one additional N atom incorporated in an amorphous Al<sub>60</sub>Ti<sub>40</sub> matrix, averaged over cells, excluding ZPE | PBEsol on rescaled r²SCAN geometries (remark: not checked against measurements; a learned potential made the glass) | dissolution energy per atom from gaseous N<sub>2</sub> at the most stable site -3.12 eV
Si–Si backbond rupture by NH<sub>2</sub>O⁻ in an aqueous medium at a Si(100) site modeled as Si(OH)F-Si on an edge of a Si10 cage with H termination, explicit solvation by 3 further H2O, 1 mol dm⁻³ etchant, by an associative mechanism | r²SCAN-D4/SMD//B3LYP-D4 (remark: this method missed its lab check) | relative Gibbs energy of the pre-reactive complex (25 °C, separated reactants as zero) -35.8 kJ/mol | ΔG<sub>TS1</sub> referenced to the separate reactants (Si–O bond making and H transfer, T = 25 °C) -13.9 kJ/mol | free-energy difference at 25 °C (first intermediate, an adduct, minus separated reactants) -36.4 kJ/mol | free energy of the Si–Si cleavage transition state TS2 at 25 °C relative to the reactants at infinite separation -17.8 kJ/mol | Gibbs free energy of the second intermediate (bond cleaved, new group on the central atom) relative to the separated reactants at 25 °C -30.6 kJ/mol | free energy of the third activated complex (H transfer) relative to the sum of the individual reactant free energies at 25 °C -36.5 kJ/mol
Cr-doped Σ5 (210)[001] symmetric tilt grain boundary of bcc Mo, 0.89 nm² per solute atom | RPBE (remark: only its sign in r2SCAN was checked against measurements; the fracture surfaces are metastable) | Rice-Wang embrittlement energy per solute atom, signed negative for embrittlers and positive for cohesion enhancers, solute not redistributed after cleavage 0.06 eV
aqueous conversion of [Ru(C10H13N2O8)(H2O)] (octahedral, doublet, ligand bound by 2 amine N and 3 carboxyl O, protonated at carboxyl O) to [Ru(C10H13N2O8)] (octahedral, doublet, ligand bound by 2 amine N and 4 carboxyl O, protonated at carboxyl O), balanced by liquid water; ligand, in any protonation state: ethylenediaminetetraacetate | r²SCAN-D4/SMD//B3LYP-D4 with no outer waters (remark: not checked against measurements) | Gibbs energy change under standard-state conditions at 25 °C 10.4 kJ/mol
a-SiO<sub>2</sub>/a-InGaZnO<sub>4</sub> stack, Zn atom (bonded to 3 O at 1.90 to 2.07 Å and 1 N at 2.00 Å; bonded to the added N; 1.1 Å into the amorphous InGaZnO4 from the interface) at an O vacancy with added N (charge -1; at the interface) in a stack | HSE06 ΔSCF (remark: atoms' shifts narrowly missed their lab check; one small model of the interface; includes a wider rearrangement of the stack) | E<sub>B</sub>(Zn 2p, with defect) − E<sub>B</sub>(Zn 2p, same atom without defect) -0.39 eV
hydroxylated hexagonal La2O3(0001), with 10.0 OH per nm², reaction O-H* + O-Zr(C5H5)(NMe2)2* → (O)2Zr(C5H5)(NMe2)* + HNMe2 (later ligand exchange; following O-H* + ZrCp(NMe2)3 → O-Zr(C5H5)(NMe2)2* + HNMe2; the grafted Zr is bonded to one O and one OH of the surface), 1.20 nm² cell | r²SCAN+rVV10 (remark: may be largely strain; other bonds change too) | ZPE contribution to the reaction energy, taken to the separated products 0.00 eV
bare TiN(100), ordered monolayer of the thiol C6H5F9S (R-SH → RS* + ½ H2, R = 1H,1H,2H,2H-perfluorohexyl), 3.2 molecules per nm², 2 per cell | rev-vdW-DF2 | number of gauche torsions along the tails, N<sub>g</sub> 0 per cell | mean count of surface attachment bonds 2 per molecule | average adsorbate–substrate bond length d(S–Ti) 2.63 Å
first intermediate on the neutral-water route for aqueous cleavage of the Si–O bond of Si(OH)<sub>3</sub>–OSi(OH)<sub>2</sub>F (cluster model of SiO<sub>2</sub>), 3 further explicit waters, in pure water, associative path; at this point: adduct | ωB97M-V/SMD//B3LYP-D4 | Wiberg bond index of the Si–O bond to the leaving group 0.66 | IAO-derived charge of the silicon center 1.90 e | IAO partial charge of the leaving oxygen atom -1.02 e
(Y, Li) co-doped anatase TiO<sub>2</sub> (1 Y_Ti + 1 Li_i in 16 f.u.), space group P1, fully optimized lattice, most stable atomic arrangement found, axes referred to ideal anatase with a ≤ b | PBEsol on r²SCAN+rVV10 geometries (remark: this method missed its lab check) | electronic dielectric constant along a 6.47 | optical dielectric constant along the b axis 6.43 | optical permittivity ε<sub>∞</sub> along c 5.95
Ge(100)-2×1 fully covered by H-Ge-Ge-H dimers, recoil ejection of H from the surface, highest-lying H (1 H-Ge bond to the surface) kicked 50° from the outward normal at a random open azimuth, 1.28 nm² in-plane cell, 0 K | HSE06 on r²SCAN geometries (remark: the same calculation in r2SCAN missed its lab check on differences between elements' cohesive energies) | rigid dissociation energy for loss of neutral H (no atoms relaxed) 3.14 eV
additional yttrium atom in the amorphous Cu<sub>50</sub>Ta<sub>50</sub> matrix, relaxed from the largest voids, site-averaged | PBEsol on r²SCAN geometries (remark: the same calculation in r2SCAN missed its lab check; a learned potential made the glass; other atoms move most in some hops; single hops understate the barrier to diffusion) | activation energy of the lowest-barrier elementary jump 1.77 eV
antipolar orthorhombic (Pbca) ZrO2 with Sn on 6.25% of the cation sites, clamped to the polar phase's (001) plane at -2% biaxial strain, in its own lowest orientation, one quasi-random Zr30Sn2O64 cell | HSE06 on r²SCAN+rVV10 geometries (remark: not checked against measurements) | offset of the highest occupied level from that of the polar Pca2_1 film, aligned at the anions -0.11 eV | anion-aligned conduction band edge, with the polar Pca21 film's conduction band edge as zero -0.26 eV
amorphous InGaZnO_x (In/Ga/Zn molar ratio 1/2/1), O atom (bonded to 2 Ga and 1 Zn; 3.19 Å from the defect) at an O vacancy (charge +2; the missing O was bonded to 2 Ga and 1 Zn; nearest metals Ga at 1.9 Å, Zn at 2.3 Å, Ga at 2.6 Å, Zn at 3.2 Å and Zn at 3.2 Å) | HSE06 on r²SCAN geometries (remark: such values missed their lab check; a learned potential made the glass) | oxygen-17 quadrupolar coupling C_Q 5.87 MHz
Nb monomer on monolayer MoTe<sub>2</sub> | transition-state theory on rev-vdW-DF2 with r²SCAN+rVV10's prefactor (remark: the same calculation in r2SCAN+rVV10 missed its lab check on barriers; a closer site of lower spin may have been missed; the adatom is metastable, as it's lower once it enters or rearranges the surface) | Γ<sub>hop</sub> per path in the easiest direction at 25 °C 2100 s⁻¹ | Γ<sub>hop</sub> per path in the easiest direction at 100 °C 170000 s⁻¹ | Γ<sub>hop</sub> per path in the easiest direction at 250 °C 2.7e+07 s⁻¹ | Γ<sub>hop</sub> per path in the easiest direction at 400 °C 4.3e+08 s⁻¹
zinc-blende GaP (F-43m), S on P's site next to Zn on Ga's site, charge 0, atom: P with 1 Zn at 2.33 Å and 3 Ga at 2.33 to 2.35 Å, 2.3 Å from the defect | r²SCAN ΔSCF (remark: such values missed their lab check, which had only other elements; one k-point can split like atoms by about 0.3 eV) | E<sub>B</sub>(P 2p) − E<sub>B</sub>(P 2p, perfect crystal) -0.30 eV | initial-state P 2p binding-energy shift with respect to the pristine crystal -0.34 eV | core-hole screening component of the phosphorus 2p XPS chemical shift vs. the defect-free crystal 0.04 eV
SiH<sub>2</sub>I<sub>2</sub>* → SiHI<sub>2</sub>* + H* step on Si-terminated NbSi<sub>2</sub>(10-12) at a CH<sub>3</sub> precoverage of 7.8 nm⁻², periodic surface cell of 1.53 square nanometres | harmonic transition-state theory on RPBE//rev-vdW-DF2 (remark: the surface itself rearranges; the layer rearranges into a higher form than its reference, and a lower one may exist; may include a further rebuilding of the surface; any barrier to entering the layer is left out) | log10 of the reactive sticking coefficient at 300 °C, neglecting site blocking by the layer -25.3
bare (111)-oriented iridium surface, surface Ir atom (bonded to H and 9 Ir; level with the adsorbate-free surface's top heavy atom; one of 2 alike) beside reacted SiH2(NEt2)2 (split into C8H20N2Si (on Ir) and 2 × H (on Ir)), adsorption density 0.63 nm⁻² | RPBE ΔSCF on r²SCAN+rVV10 geometries (remark: its lab check passed, but had no case like this; other products may be lower) | Ir 4f7/2 BE (vs. E<sub>F</sub>, one-point calibration to experiment) 60.33 eV | Ir 4f7/2 core-level shift with respect to the substrate line -0.48 eV
Ru<sub>2</sub>Al<sub>3</sub> (I4/mmm), vacancy-mediated migration of Rh, replacing ruthenium, with a ruthenium-site vacancy as its partner | r2SCAN (remark: not checked against measurements; an upper bound; activation energies built on it missed their lab check) | migration barrier within the (001) plane 3.25 eV | upper-bound activation energy for migration in three dimensions 6.79 eV | highest transition-state energy among the impurity hops, referenced to the ground-state impurity–vacancy complex 3.02 eV
zinc-blende ZnSe (F-43m), Ge on Zn's site, net spin 0 μB at charge +2 and 1 μB at charge +1 | r2SCAN (remark: from an extrapolated curve; such barriers missed their lab check, and real ones can be far lower) | classical barrier for electron capture at charge state +2 (configuration-coordinate diagram) 0.23 eV
gaseous YCl3(NCMe), name: (acetonitrile)trichloroyttrium | CCSD(T)//ωB97X-D3(BJ) (remark: not checked against measurements) | ionisation energy (vertical) 10.75 eV | adiabatic ionisation energy 9.76 eV | vertical electron affinity 0.35 eV | adiabatic electron affinity (rearranged anion) 1.43 eV | vertical detachment energy of the isomerized anion 3.32 eV
Ag (Fm-3m), Os solute | PBEsol on r²SCAN geometries (remark: the same calculation in r2SCAN missed its lab check on differences between solutes) | activation energy for vacancy-mediated diffusion at equilibrium, referenced to the most stable site 2.65 eV
zircon-type HfSiO<sub>4</sub>, Ti<sub>Hf</sub>, charge -2, spin 1, about Cs symmetry, nucleus: O with 1 Si at 1.60 Å, 1 Hf at 2.05 Å and 1 Ti at 2.30 Å, 2.3 Å from the atom with the most spin, mean of 2 alike | r²SCAN on HSE06 geometries (remark: in a test radical the isotropic part was over 25% off the all-electron value) | ¹⁷O isotropic hyperfine coupling constant -3.12 MHz | anisotropic ¹⁷O hyperfine coupling constant b (A∥ = a + 2b) 0.46 MHz
SiO<sub>2</sub>/4H-SiC(11-20) stack, Si on C's site (charge +4; 2.4 Å into the 4H-SiC from the interface; nearest its centre are Si at 0.0 Å, C at 1.9 Å and C at 1.9 Å) in a stack | PBEsol on HSE06 geometries (remark: atoms' shifts narrowly missed their lab check; one small model of the interface; includes a wider rearrangement of the stack; atoms move off their sites) | initial-state Si 2p binding-energy shift caused by the defect (one atom 3.1 Å from the defect's centre, the 6th highest in value of 7 sorts there) 1.25 eV | initial-state Si 2p binding-energy shift caused by the defect (one atom 3.1 Å from the defect's centre, the 5th highest in value of 7 sorts there) 1.41 eV | initial-state Si 2p binding-energy shift caused by the defect (one atom 3.1 Å from the defect's centre, the 4th highest in value of 7 sorts there) 1.65 eV | initial-state Si 2p binding-energy shift caused by the defect, mean over 2 atoms 3.1 Å from the defect's centre, the 3rd highest in value of 7 sorts there 1.86 eV | initial-state contribution to the defect-induced Si 2p binding-energy shift ΔE<sub>B</sub> of an individual atom 3.1 Å from the defect center (algebraically 2nd highest of 7 distinct shifts at that distance) 1.91 eV | defect-induced chemical shift of the silicon 2p binding energy (initial state, one atom, highest value among 7 environments at 3.1 Å from the defect centre) 2.31 eV
amorphous ternary oxide containing indium and zinc in a mole ratio of 1 to 3, Zn atom (bonded to 4 O; 3.37 Å from the defect) at an O vacancy holding one H (charge -1; as H on metal; the missing O was bonded to 2 In and 2 Zn; nearest metals Zn at 2.1 Å, In at 2.2 Å, In at 2.3 Å, Zn at 2.8 Å and Zn at 3.0 Å) | r2SCAN (remark: such values missed their lab check; a learned potential made the glass; it may ionize in a larger cell; metals trap two of the electrons, and in HSE06 such forms are almost never as stable as charge +1) | nuclear quadrupole coupling constant C_Q of ⁶⁷Zn 21.7 MHz | η (EFG) 0.29
SiH3(NMe2) adsorbed on GaAs(100)-(2×2), ending in As-S pairs, associative (non-dissociative) adsorption at 0.78 nm⁻² | r²SCAN+rVV10 | minimum nonbonded N(ads)···As(surf) distance 2.89 Å | largest Si-N bond length change upon adsorption 0.020 Å
Ni<sub>2</sub>Al<sub>3</sub> (P-3m1), interstitial Cl diffusion, along [001], the slowest diffusion direction | RPBE + harmonic transition-state theory on rescaled r²SCAN geometries and vibrations (remark: not checked against measurements; the lowest interstitial has a host atom off its site, which may take a high barrier to reach; in the undisturbed crystal it would dissolve less, bind to vacancies much more strongly and perhaps move faster; the barrier for three-dimensional diffusion is at rougher settings; one hop wasn't confirmed by a DFT saddle, so a barrier may be higher; reaching this path from the most stable site may cost more) | log10 diffusivity (m²/s, T = 100 °C) -49.3 | log10 diffusivity (m²/s, T = 400 °C) -30.0 | log10 diffusivity (m²/s, T = 800 °C) -21.0 | diffusion activation energy Q (from the slope of the Arrhenius plot at 400 °C) 3.21 eV | log₁₀[D₀/(m² s⁻¹)] at 400 °C -6.0
intermediate in the gas-phase formation of Zr(CH<sub>3</sub>)<sub>2</sub>F<sub>2</sub> and Al(CH<sub>3</sub>)<sub>2</sub>F from Zr(CH<sub>3</sub>)F<sub>3</sub> and Al(CH<sub>3</sub>)<sub>3</sub> via ligand exchange, singlet, not on the pathway, new bonds present alongside those to be cleaved | ωB97X-D3(BJ) | entropy minus the summed entropies of the isolated reactants, all at 1 bar and 298 K -181.9 J/(mol K) | additional inter-reactant Zr–C bond distance 2.72 Å | Zr-C MBO (additional reactant–reactant bond) 0.26 | Hirshfeld charge of the first reactant fragment -0.15 e
the reaction CCF3* → CCF2* + F* on Rh(100) | harmonic transition-state theory on optB88-vdW//rev-vdW-DF2 (remark: the same calculation in rev-vdW-DF2 missed its lab check on barriers) | log10 of the forward rate constant in s⁻¹ at 200 °C 3.5 | log10 of the forward rate constant in s⁻¹ at 300 °C 5.2 | log10 of the forward rate constant in s⁻¹ at 400 °C 6.4 | log10 k<sub>b</sub> (s⁻¹ per site, unit coverages) at 300 °C 5.2
amorphous ternary oxide containing gallium and zinc in a mole ratio of 1 to 1, Ga atom (bonded to 4 O; 3.73 Å from the defect) at an O vacancy (charge 0; the missing O was bonded to 2 Ga and 1 Zn; nearest metals Ga at 1.5 Å, Ga at 1.7 Å, Ga at 3.5 Å, Ga at 3.6 Å and Zn at 3.6 Å) | r2SCAN (remark: not checked against measurements; a learned potential made the glass; includes a lasting rearrangement of the glass; with the core hole its sign may differ) | initial-state chemical shift of the Ga 1s binding energy from its mean in the defect-free film -0.35 eV | initial-state ΔBE(Ga 1s) vs. the same atom without the defect -0.09 eV
AlBrI<sub>3</sub>* → AlBrI<sub>2</sub>* + I* over the clean Al-terminated D023-ZrAl<sub>3</sub>(110) surface | RPBE//rev-vdW-DF2 (remark: no saddle, as the path falls straight to the products) | proposed-path barrier height above the adsorbed initial state 0.40 eV
gaseous PH2(SH), name: (sulfanyl)phosphine | G0W0@ωB97X-D3(BJ)//ωB97X-D3(BJ) (remark: not checked against measurements) | BE of occupied level 7 (levels counted from the highest, degeneracies grouped) 23.6 eV
bare Ru(0001), band of the Si-C stretch of CH3 bonded to Si (one mode per cell) at the reacting site after the step SiHMe3 → SiMe3* + H*, 1.0 nm² cell | r²SCAN+rVV10 (remark: not checked against measurements; the product may have lower forms) | I<sub>IR</sub> per cell (E ⊥ surface) 2.1 km/mol